DFT results

[RPBE ΔSCF on r2SCAN+rVV10 geometries] bare Rh(111) surface, O atom (bonded to C and Al, and to Rh of the surface) of intact adsorbed AlMe2(OiPr), coverage 1.01 per nm² (remark: not checked against measurements; partly dissociated, with a bond stretched by over 18%; at best metastable, as a reacted form is lower): core-level O 1s binding-energy shift (relative to O bonded to C and Al in gaseous AlMe2(OiPr), after adding the adsorbate-free surface's work function) = -0.74 eV
[rev-vdW-DF2] TiCl4/TiC(100), clean surface, coverage 0.82 per nm², intact: shortest bond from adsorbate Ti to surface C = 1.96 Å
[B3LYP-D4/C-PCM with 12 explicit outer waters] aqueous [ZrF2(OH)3(H2O)]⁻, octahedral, singlet: mean bond length from Zr to F = 2.056 Å, mean bond length from Zr to hydroxide = 2.058 Å, mean bond length from Zr to water = 2.337 Å, number of hydrogen bonds donated to the outer waters = 4, number of hydrogen bonds accepted from the outer waters = 8
[r2SCAN+rVV10] GaEt3 adsorbed on fluorinated monoclinic HfO2(001), with 7.6 bridging F per nm², coverage 0.95 per nm², intact (remark: one of several forms of this termination; the surface is metastable, as it has a lower form): deformation energy of the surface = 0.34 eV, deformation energy of the adsorbate = 0.59 eV, interaction energy of the deformed adsorbate and surface = -2.35 eV, nonlocal dispersion term of the adsorption energy = -0.67 eV
[RPBE on rescaled r2SCAN geometries] TiSi2 (Fddd), unsupported 0.41-nm-thick nanosheet with (010) faces, made, with a the shortest axis and c the longest, 6 atomic layers, both faces Si-terminated and cut 0.72 Å above the next Ti layer, 300 K, current along [100] (remark: not checked against measurements; partly reconstructed from the ideal cut; very sensitive to the Fermi level): ballistic conductance per width = 1.23 G₀/nm, ballistic conductance per cross-sectional area = 0.229 ×10¹⁵ S/m², ratio to the bulk's ballistic conductance per area = 0.347, ratio to the bulk's conductivity (at the same constant relaxation time) = 0.111
[r2SCAN+rVV10] bare Mo(110), reaction ZnEt* → Zn* + Et* (further dissociation; following ZnEt2 → ZnEt* + Et*; the grafted Zn is bonded to three Mo of the surface), 1.12 nm² cell: Bader charge of the reacting Mo atom at the transition state = 0.20 e, Bader charge of the reacting Zn atom at the transition state = 0.03 e, Bader charge of the reacting C atom at the transition state = -0.38 e
[r2SCAN+rVV10] Sc-doped wurtzite AlN with Sc on 33.3% of cation sites, (0001) film at -1% biaxial strain, one quasi-random Al32Sc16N48 cell: mean Bader charge of Al = 2.49 e, mean Bader charge of Sc = 1.88 e, mean Bader charge of N = -2.29 e
[r2SCAN on HSE06 geometries] zinc-blende SiGe (F-43m), interstitial H, an ordered alloy, charge 0, spin 1/2, about C3v symmetry, nucleus: H with 1 Si at 1.58 Å, part of the defect, 4.33 Å from the atom with the most spin (remark: this charge is never the stable one; probably depends on the cell's size; sensitive to the k-mesh): net spin on the atom (in its Voronoi cell) = 0.030 electrons
[ωB97M-V//ωB97X-D3(BJ)] gaseous ZnEt(SMe), name: ethyl(methanethiolato)zinc: Zn 4s share of the extra electron's orbital in the relaxed anion = 41 %, C 2p share of the extra electron's orbital in the relaxed anion = 11 %, S 3p share of the extra electron's orbital in the relaxed anion = 7 %, C 2s share of the extra electron's orbital in the relaxed anion = 4 %, share of the extra electron's orbital in the relaxed anion that lies outside the free atoms' occupied shells = 33 %, root-mean-square radius of the extra electron's orbital in the relaxed anion = 2.4 Å
[transition-state theory on rev-vdW-DF2//r2SCAN+rVV10] a-Al2O3 slab with 7.2 surface OH per nm², HCOOH adsorbed, 1.11 nm² cell (remark: not checked against measurements; includes a surface proton's move; one patch of a glass that a learned potential made; the slab has a lower form): Arrhenius activation energy of molecular desorption (250 °C) = 1.09 eV, log10 of the rate constant of molecular desorption in s⁻¹ (150 °C) = 4.6, log10 of the rate constant of molecular desorption in s⁻¹ (250 °C) = 7.1, log10 of the rate constant of molecular desorption in s⁻¹ (350 °C) = 8.8, log10 of the rate constant of molecular desorption in s⁻¹ (450 °C) = 10.0
[HSE06-D3(BJ)//r2SCAN+rVV10 with a CCSD(T) cluster correction] amorphous SiO2 slab terminated with OH at an areal density of 4.1 nm⁻², etch step (*O)SiF3 + NH3(g) → *OH + SiF3(NH2)(g) (NH3 breaking the last Si-O back bond; once the site has reacted with 2 HF), at the Si that starts bonded to F at 1.56, F at 1.57, F at 1.57 and O at 1.60 Å, whose 1.60 Å bond breaks, 1.45 nm² cell (remark: r2SCAN+rVV10 missed its lab check on barriers; a higher saddle may lie on the way; one patch of a glass that a learned potential made; one site of one small amorphous model; the surface is metastable, as it has a lower form): activation barrier (from the adsorbed state) = 1.78 eV, transition-state energy (relative to the separated reactants) = 0.95 eV, reverse barrier (from the adsorbed products) = 0.84 eV
[r2SCAN ΔSCF on r2SCAN+rVV10 geometries] bare InP(110), C atom (bonded to 2 H, C and S) of intact adsorbed EtSH, coverage 0.68 per nm² (remark: its lab check passed, but had no case like this): core-level C 1s binding energy (from the vacuum level of the adsorbate-free surface, calibrated to one measured line) = 290.76 eV
[r2SCAN+rVV10 on rev-vdW-DF2 geometries] clean copper (111) surface, ordered monolayer of the phosphonic acid C6H7O3P (R-PO(OH)2 → RPO3* + H2, R = phenyl), 5.21 molecules per nm², 2 per cell (remark: not checked against measurements; includes a rearrangement of the surface; without spin, though the layer may be magnetic): reaction energy per molecule (from the uncoated surface and the gas, negative if favourable) = -0.51 eV
[RPBE//r2SCAN+rVV10] clean Si(001)-2x1, reaction P2(g) → P2* (adsorption of a growth species), 2.36 nm² cell (remark: not checked against measurements): adsorption energy (negative if bound) = -2.85 eV
[PBEsol + transition-state theory with r2SCAN vibrations] Ni adatom on the mixed Al/Ni-terminated NiAl(211) surface (CsCl structure), ideal cut (remark: the same calculation in r2SCAN missed its lab check on pure metals' adatoms; its lowest form is Ni on Al's site plus Al adatom): log10 of the defect's own diffusion coefficient in cm²/s at 300 °C (along [01-1]) = -12.7, log10 of the surface mass-transport diffusivity δD in cm³/s at 100 °C (along [01-1], stoichiometric crystal) = -33.1, log10 of the surface mass-transport diffusivity δD in cm³/s at 300 °C (along [01-1], stoichiometric crystal) = -25.0, log10 of the surface mass-transport diffusivity δD in cm³/s at 400 °C (along [01-1], stoichiometric crystal) = -22.7
[optB86b-vdW] antiparallel bilayer of CdI2-type CaCl2 on InSe sliding from AbbA BaC to AbbA CbA stacking, sites lettered from the bottom, anions in capitals, strained to a common lattice (remark: not checked against measurements; sensitive to the choice of valence shells): interlayer binding energy (in AbbA BaC stacking) = 15.30 meV/Å², sliding barrier (out of AbbA BaC stacking) = 18.47 meV per unit cell, sliding barrier per area (out of AbbA BaC stacking) = 1.309 meV/Å², sliding barrier (out of AbbA CbA stacking) = 14.70 meV per unit cell, peak interlayer shear stress (out of AbbA BaC stacking) = 273 MPa
[a mean-field microkinetic model on r2SCAN+rVV10//rev-vdW-DF2 (worse than guessing on published processes)] thermal ALD of RhSi on Si-terminated MnP-type RhSi(011) (axes b < a < c) from Rh(Me-amd)(CO)2, then SiH4, doses: 10 Pa for 2 s then 100 Pa for 10 s, with 5 s purges, Me-amd: N,N'-dimethylacetamidinate (remark: this model missed its lab check; growth from the precursor alone may be false; the precursor already loosens a ligand as it lands; the model has no sink for the precursor's carbon, so any that stays limits growth; unlimited, CVD-like growth from an endless supply of gas, with solid C favoured): net Rh growth per cycle (200 °C) = 0.46 atoms/nm², net Si growth per cycle (200 °C) = 0.61 atoms/nm², net Rh growth per cycle (300 °C) = 28 atoms/nm², net Si growth per cycle (300 °C) = 38 atoms/nm², net Rh growth per cycle (400 °C) = 1600 atoms/nm², net Si growth per cycle (400 °C) = 2100 atoms/nm²
[B2GP-PLYP-D3(BJ)//ωB97X-D3(BJ)] gas-phase dissociation AsEt3 → AsEt2 + C2H5 (remark: not checked against measurements): bond dissociation energy at 0 K = 2.59 eV
[PBE0-D3(BJ)//ωB97X-D3(BJ)] gas-phase ligand exchange Pt(MeCp)(CH3)3 + SiH2Cl2 → PtH(MeCp)(CH3)2 + SiHCl2CH3 (remark: not checked against measurements): reaction enthalpy at 298 K = -75.0 kJ/mol
[PBEsol] α-In2Se3-type monolayer of In2S3 in its polar form, the polar form is taken with its fourfold metal below and sixfold above, doped by two symmetric gates, carriers at 300 K, atoms held fixed, steps are vacuum above minus below, each extrapolated to the plane midway between the outermost atoms (remark: not checked against measurements): electrostatic potential step with 10×10¹³ holes per cm² = -1155.2 mV, electrostatic potential step with 3×10¹³ holes per cm² = -1395.7 mV, electrostatic potential step with 1×10¹³ holes per cm² = -1464.9 mV, electrostatic potential step with no carriers = -1499.5 mV, electrostatic potential step with 1×10¹³ electrons per cm² = -1463.6 mV, electrostatic potential step with 3×10¹³ electrons per cm² = -1389.7 mV
[HSE06] in-layer Co interstitial defect in free-standing ML 2H-MoSe2 (remark: the same atoms are lower as another defect; such values missed their lab check): transition level above valence band (0/-1) = 1.60 eV, transition level below conduction band (0/-1) = 0.37 eV, transition level relative to the vacuum level (0/-1) = -4.12 eV
[B2GP-PLYP-D3(BJ)//ωB97X-D3(BJ)] Br-loss channel forming GeFBr⁻ in DEA to gaseous GeFBr2 (remark: not checked against measurements): thermochemical threshold energy at 0 K = 0.12 eV
[r2SCAN with HSE06 band edges] zinc-blende CdS (F-43m), interstitial Cl, in the growth that favours it most, with chemical potentials relative to the elements of -1.26 eV for Cl (remark: a lower state may be missing; not checked against measurements): formation energy with Fermi level at valence band top (charge +1) = 1.20 eV, formation energy with Fermi level at valence band top (charge 0) = 2.65 eV, formation energy with Fermi level at valence band top (charge -1) = 3.80 eV, formation energy with Fermi level in mid gap = 2.25 eV
[scalar-relativistic r2SCAN] isolated neutral Na–S atom pair, lowest electronic state found: highest occupied orbital energy (1.5 Å apart) = -4.98 eV, highest occupied orbital energy (1.6 Å apart) = -5.18 eV, highest occupied orbital energy (1.8 Å apart) = -4.90 eV, highest occupied orbital energy (2 Å apart) = -4.72 eV, highest occupied orbital energy (2.2 Å apart) = -4.47 eV